Computed values

Formula  Symmetry  System  expt.  Method  Remark  Result
Se2Zr  P63/mmc, hexagonal  -  -  rVV10  -  lowest optical-branch frequency at the BZ center (negative for an imaginary mode) 18.80 1/cm
Al3As2Ga2P3  Imm2, orthorhombic  -  -  DFT-PBE  -  unit cell dimension a 3.957 Å; unit-cell edge length b 19.78 Å; unit-cell parameter c 5.596 Å; volumetric mass density 3.511 g/cm3; average nearest-neighbour interatomic distance 2.403 Å
Fe5Li4O16Sb3  P1, triclinic  -  -  PBE+U  -  magnetic moment 0.18 μB/atom
C4Si3Ta  P3m1, trigonal  +1.6% [11-20] uniaxial strain  -  DFT-PBEsol  -  mean atomic volume 11.4 Å³/atom
Co3Pt2Ni3  Pm  -  -  revPBE  doubtful: it includes the strain energy of another functional's geometry  formation energy 0.04 eV atom⁻¹
MgZn3S4  P3m1  +1.5% biaxial strain in the (0001) plane  -  DFT-PBE  -  elastic strain energy 3.377 meV/atom; ⟨σ∥⟩ (tension positive) 1.695 GPa
ReMoS2Te2  P3m1  -  -  DFT-r2SCAN  -  DOS near EF (about ±0.2 eV) 0.409 states/eV per atom
C3GeSi4  P3m1, trigonal  -  -  DFT (LDA)  doubtful: it includes the strain energy of another functional's geometry  formation energy 0.07 eV atom⁻¹
GaPt2  P-62m, hexagonal  -  -  DFT-PBE  -  DOS near EF (about ±0.2 eV) 0.479 states/eV per atom
CoIr2NiSi4  Pm  -  -  DFT-PBE  -  mean atomic volume 13.4 Å³/atom
Mo2W  C2/m, monoclinic  +2% biaxial (001) strain at constant perpendicular cell length  -  RPBE  -  computed band gap Eg 0.00 eV
SiZr  Cmmm, orthorhombic  initialized in orthorhombic Pmm2  SiZr (phase not stated): density 5.654 g/cm³ (X-ray)  DFT-PBEsol  -  volumetric mass density 5.668 g/cm3; average nearest-neighbour interatomic distance 2.739 Å; unit cell dimension a 3.895 Å; unit-cell edge length b 4.659 Å; unit-cell parameter c 3.852 Å; smallest separation between any zirconium atom and another atom 2.739 Å